Computed values

Within r2SCAN, LaRhIr2B2 [Cmmm] is found to have an EFG V<sub>zz</sub> (Rh) of -1.85 ×10²¹ V/m².
AgMg2WO6 [P21/c] was studied in r2SCAN shifted to the HSE06 gap, where its refractive index n (λ = 589 nm) equals 1.26.
RbY<sub>6</sub>C<sub>2</sub>Br<sub>12</sub> [P-1] was studied in r2SCAN+rVV10, where its electron effective mass m* equals 2.80 m₀.
BaPt6B2 [P6/mmm] was studied in r2SCAN, where its EFG V<sub>zz</sub> (Pt) equals 18.8 ×10²¹ V/m² and its EFG asymmetry parameter η at the Pt site equals 0.37.